PET-OMat-S+D3(BJ) (machine-learned potential) run on ZnSr2AsSb [Cmc21] finished: elastic Debye temperature = 245.3 K
r²SCAN run on Sc3HfO [Cm] finished: elastic Debye temperature = 371.7 K